Calculated properties

Task: estimate the HSE06 + transition-state theory with r²SCAN prefactors result for interstitial O in amorphous In-Ga-Zn oxide (In:Ga:Zn = 3:1:2) (mean over sites) (remark: a learned potential made the glass; not checked against measurements; it may sooner change its charge at some sites; a lower hop is often missed; leaves out hops that are too fast for the theory, which lowers the mean).
Answer: log10 of the lowest-barrier hop's rate per second (charge -2, the spare oxide ion moves on, at 100 °C) 3.4, log10 of the lowest-barrier hop's rate per second (charge -2, the spare oxide ion moves on, at 250 °C) 6.1 and log10 of the lowest-barrier hop's rate per second (charge -2, the spare oxide ion moves on, at 400 °C) 7.6

Task: estimate the DFT-r2SCAN result for nitrogen at the arsenic position complexed with a gallium vacancy defect (N_As–Vac_Ga) in zinc-blende AsGa (charge -1, C3v symmetry, atom: the defect's N, with 3 Ga as neighbours) (remark: the ground state's spin is unsure; the cell may be too small).
Answer: single-atom (Einstein) wavenumber (stiffest axis, with all other atoms held) 588 cm-1, single-atom (Einstein) wavenumber (middle axis, with all other atoms held) 587 cm-1 and single-atom (Einstein) wavenumber (softest axis, with all other atoms held) 263 cm-1

Q: What does RPBE-D3//r²SCAN+rVV10 give for NF3 adsorbed on Si0.5Ge0.5(100), with OH on each dimer's Si and H on its Ge, on alternate sides of the row (coverage 0.82 per nm², intact) (remark: not checked against measurements; one random arrangement of the alloy; at best metastable, as a reacted form is lower in r2SCAN+rVV10)?
A: The adsorption energy (negative if bound) is -0.10 eV.

Task: estimate the detailed balance with unit sticking on rev-vdW-DF2 result for Al(N(CH3)2)Cl2 adsorbed on Al-terminated NiAl(100) (remark: this method missed its lab check on binding energies).
Answer: log10 of the desorption rate constant in s⁻¹ (200 °C) -13.7, log10 of the desorption rate constant in s⁻¹ (300 °C) -8.2 and log10 of the desorption rate constant in s⁻¹ (400 °C) -4.3

Q: What does HSE06 at r²SCAN's lattice give for cadmium at the gallium position complexed with sulfur at the nitrogen position (Cd_Ga–S_N) in wurtzite GaN [No. 186] (charge 0, Cs symmetry, local vibrational mode: the 3rd highest of 3, mainly a stretch of Cd-S, in a phonon gap) (remark: its lab check passed, but had no case like this)?
A: The harmonic wavenumber is 374 cm-1.

Q: What does LAK on r²SCAN geometries give for an In atom (bonded to 6 O; to 5 O without the defect; 3.85 Å from the defect) at interstitial H (charge -1; as H on metal; nearest metals Ga at 1.6 Å, In at 2.5 Å, In at 2.8 Å, In at 3.0 Å and Ga at 3.2 Å) in amorphous indium-gallium oxide (2:1 In:Ga) (remark: such values missed their lab check, which had only other elements; a learned potential made the glass; usually not the lowest form at this charge)?
A: The quadrupole coupling C_Q of ¹¹⁵In is 164 MHz.

Task: estimate the r²SCAN+rVV10 result for wurtzite AlN co-doped with Ca (16.7% of cation sites) and Zr (16.7% of cation sites) ((0001) film, equibiaxial strain -1%, one SQS realization, cell contents Al32Ca8Zr8N48).
Answer: mean internal parameter u 0.3855

Task: estimate the r²SCAN with half a core hole result for an O atom (neighbours Ga at 1.82 Å (which has 4 O), Ga at 1.84 Å (4 O), In at 2.25 Å (6 O)) in amorphous indium gallium zinc oxide with an atomic ratio of In:Ga:Zn = 2:3:1 (pristine, quenched model 3, 1 eV broadening, energies calibrated against the measured ZnO peak) (remark: such values missed their lab check; a learned potential made the glass).
Answer: onset of the O K-edge absorption (where the cross-section reaches 0.25 Mb) 532.57 eV, centroid of the O K-edge absorption (over 528 to 548 eV) 539.02 eV, peak energy of the O K-edge absorption (1st of 3 peaks) 535.2 eV, peak energy of the O K-edge absorption (2nd of 3 peaks) 537.6 eV and peak energy of the O K-edge absorption (3rd of 3 peaks) 539.3 eV

Task: estimate the DFT-r2SCAN result for MgZnO2 (Pmc21) with 6.25% of the Zn sites occupied by Ce (1.3×10²¹ cm⁻³) (neutral dopants arranged periodically in an ordered alloy, fixed undoped r2SCAN cell, without spin-orbit interaction) (remark: the same calculation in HSE06 missed its lab check; dopant states pin the Fermi level, so the carrier count is an estimate).
Answer: calculated change in the band gap on doping (between the host-like band edges) 0.068 eV

Task: estimate the TASK on r²SCAN geometries result for 3C-SiC (F-43m) with Zn on 1.56% of the C sites (7.6×10²⁰ cm⁻³) (periodic array of neutral dopants, at the undoped r2SCAN lattice, no spin-orbit coupling) (remark: not checked against measurements).
Answer: share of the conduction band edge on Zn 1.9 % and spin splitting of the conduction band edge (minority minus majority) 0.023 eV

Q: What does RPBE ΔSCF on r²SCAN+rVV10 geometries give for a Cl atom (in Cl4Nb; bonded to Nb, and to Rh of the surface; one of 3 alike) of reacted NbCl5 (split into Cl4Nb (on Rh) and Cl (on Rh)) on adsorbate-free Rh(111) (areal coverage of 1.01 per square nanometer) (remark: not checked against measurements; other products may be lower)?
A: The core-level Cl 2p3/2 binding-energy shift (relative to Cl bonded to Nb in gaseous NbCl5, a mean over 5 such atoms, after adding the adsorbate-free surface's work function) is -2.25 eV.

Task: estimate the PBEsol on r²SCAN geometries result for iridium diffusing by the vacancy mechanism in CTi [No. 225] (substituting for Ti, as a complex with a vacant Ti site) (remark: not checked against measurements; activation energies built on it missed their lab check).
Answer: migration barrier (in all three dimensions) 7.09 eV and top of the highest hop in which the guest moves (above the lowest guest-vacancy pair) 7.09 eV

Task: estimate the DFT-r2SCAN result for an O atom (bonded to 3 In and 1 Zn; 3.56 Å from the defect) at interstitial H (charge -1; as a hydroxyl; nearest metals Zn at 2.5 Å, Zn at 2.6 Å, In at 2.7 Å, In at 2.8 Å and In at 2.9 Å) in amorphous indium-zinc oxide (2:1 In:Zn) (remark: such values missed their lab check; a learned potential made the glass; metals trap two of the electrons, and in HSE06 such forms are almost never as stable as charge +1; includes a lasting rearrangement of the glass; the sign means little, as η is near 1).
Answer: quadrupole coupling C_Q of ¹⁷O -0.78 MHz and field-gradient asymmetry η 0.94

Q: What does r²SCAN+rVV10 give for EtSH adsorbed on bare TaC(100) (coverage 0.78 per nm², intact)?
A: The shortest bond from adsorbate S to surface Ta is 2.68 Å and the largest change in S-C bond length on adsorption is 0.012 Å.

Q: What does DFT-r2SCAN give for cobalt at the hafnium position (Co_Hf) in ordered Hf0.5Zr0.5O2 [No. 2] (ordered phase of the alloy)?
A: The Bader charge of the Co atom (defect charge +1) is 1.75 e, the Bader charge of the Co atom (defect charge -1) is 1.69 e, the Bader charge of the Co atom (defect charge -2) is 1.40 e and the Bader charge of the Co atom (defect charge -3) is 0.97 e.

Task: estimate the DFT-PBEsol result for a random distribution of interstitial boron in Al3Sc [No. 221] (concentration of 12.0 per 100 host sites).
Answer: shortest distance from B to the nearest B 1.72 Å, shortest distance from B to the nearest Sc 2.17 Å, shortest distance from B to the nearest Al 2.03 Å, shortest distance from Sc to the nearest Sc 3.42 Å, shortest distance from Sc to the nearest Al 2.63 Å and shortest distance from Al to the nearest Al 2.71 Å